Simulation summary

| formula | system | functional | remark | energy relative to AbbA BcB stacking [meV per unit cell] | perpendicular distance between facing atomic planes of neighbouring layers [Å] |
|---|---|---|---|---|---|
| parallel bilayer of H-WTe2 on GaS in AbbA CaC stacking | stacking listed bottom to top, anions in uppercase, layers strained to a common in-plane lattice constant | optB86b-vdW | not checked against measurements; sensitive to the choice of valence shells | -14.12 | 3.278 |